Simulation summary

r²SCAN predicts that cubic Ba1 Ca3 Mg1 (Pm$\bar{3}$m) has a site-resolved magnetic moment (Ba) of 0.03 μB and a site-resolved magnetic moment (Mg) of 0.09 μB.

r²SCAN predicts that TiIr2Cu (P4/mmm) has a site-resolved magnetic moment (Ti) of -0.05 μB, a site-resolved magnetic moment (Ir) of 0.17 μB and a site-resolved magnetic moment (Cu) of 0.08 μB.

r²SCAN+rVV10 predicts that hexagonal N1 Sn1 Sr3 (P6$_{3}$/mmc) has a site-resolved magnetic moment (Sn) of 0.29 μB.

r²SCAN gives tetragonal Fe1 Pt14 Ti1 (P4/mmm) a site-resolved magnetic moment (Ti) of -0.04 μB and a site-resolved magnetic moment (Fe) of 3.56 μB.